Calculated properties

Crystal	Space group	System	Functional	Remark	Formation energy from the elements [eV per atom]
Ba2SiVS6	P-3m1, No. 164	-	DFT-PBEsol	-	-1.33
Cd3Y2Al3	P-6m2	-	PW91	-	0.03
Fe2Pt2Co3	I4/mmm	-	MACE-MPA-0 (machine-learned potential)	-	-0.04
Ni2LuLaO6	Imm2, No. 44	spins ferromagnetic	SCAN	doubtful: it includes the strain energy of another functional's geometry	-2.56
Ga2Zn2C3	R3m, No. 160	-	PET-OMat-S (machine-learned potential)	-	0.80
ReSSe	P63mc	-	PBE+D3(BJ)	-	-0.25
Pd3PtSi4	P4mm, No. 99	-	DFT-r2SCAN	-	-0.49
Au2Ag2SnSb	Pmm2	-	DFT-PBE	-	0.02